{"compound": "gaseous Ge(hmds)(OH)", "system": "name: (bis(trimethylsilyl)amido)(hydroxo)germanium", "method": "ωB97X-D3(BJ)", "Hirshfeld charge of the germanium atom [e]": 0.34, "stockholder charge on the hexamethyldisilazide ligand [e]": -0.18, "Hirshfeld charge of the hydroxo ligand [e]": -0.16}